Calculated properties

Compound & Symmetry & System & Functional & Remark & Result \\
\hline
AlH* → Al* + H* on Al3Sc(111) (Al/Sc termination) & - & - & rev-vdW-DF2 & this method missed its lab check & activation barrier relative to the adsorbed reactant 0.33 eV \\
isolated system of one neutral iron atom and one neutral krypton atom & - & lowest potential curve found, separated-atom asymptote set to zero & scalar-relativistic CCSD(T) & not checked against measurements; less sure, as one determinant describes the pair poorly & interaction potential at an internuclear distance of 1.5 Å 14.68 eV; interaction potential at an internuclear distance of 2 Å 2.560 eV; interaction potential at an internuclear distance of 2.2 Å 1.485 eV; interaction potential at an internuclear distance of 2.4 Å 0.951 eV \\
cleavage of hydrogen from surface-bound SiHCl3, with SiCl3 and H both staying adsorbed, on C54-TiSi2(111) terminated by silicon & - & - & RPBE//rev-vdW-DF2 & an earlier saddle may be higher; only an estimate, as no saddle converged & saddle-point energy with respect to the gaseous reactant 0.45 eV \\
Sr2Pd & Pnma & r2SCAN-relaxed structure, b < a < c & HSE06 & - & ρ₀λ product along a (constant mean free path approximation) 39.7 ×10⁻¹⁶ Ω m²; ρλ along the b axis at constant λ 40.3 ×10⁻¹⁶ Ω m²; ρ₀λ product along c (constant mean free path approximation) 33.6 ×10⁻¹⁶ Ω m²; ρ_0λ from the directionally averaged conductivity in the constant-mean-free-path approximation 37.6 ×10⁻¹⁶ Ω m² \\
an interstitial O2 molecule in amorphous Ga-Zn oxide (Ga:Zn = 1:5) & - & at a site beside a void where it rests at charge 0 as a triplet O2 molecule, with O bonded to Zn at 2.44 Å, and O bonded to Zn at 2.40 Å, Fermi level at the conduction band minimum, against O2 gas & r²SCAN & a learned potential made the glass; not checked against measurements, and a related check on crystals missed; without dispersion; one site in one model & formation energy at charge 0 0.67 eV; formation energy at charge -1 -0.01 eV; formation energy at charge -2 -0.64 eV \\
dimerized Ge(100) (2×1) fully covered by OH/H pairs, one per dimer, with the OH groups in line along one side of the row & - & B atom (in BCl2; bonded to 2 Cl, and to O of the surface) of the adsorbed product of the step O-H* + BCl3 → O-BCl2* + HCl, areal coverage of 0.78 per square nanometer & HSE06 ΔSCF on r2SCAN+rVV10 geometries & its lab check passed, but had no case like this; the product may have lower forms; less sure, as electrons probably drifted into a level that the hole pulls down & B 1s binding energy (referenced to the vacuum level of the adsorbate-free surface, calibrated to one measured line) 197.26 eV \\
the gas-phase dissociation SiCl2I⁻ → SiClI + Cl⁻ & - & - & ωB97M-V//ωB97X-D3(BJ) & not checked against measurements & dissociation energy at 0 K 2.38 eV \\
gas-phase reaction CH3CH(OH)CH2NCH2 → CH2CHCH2NCH2 + H2O & - & - & transition-state theory on r2SCAN-D4//PBE0-D3(BJ) with Lindemann falloff & the same calculation in ωB97M-V missed its lab check on main-group rates & log10 of the first-order rate constant in s⁻¹ at 300 °C under 100 Pa of N2 -9.9 \\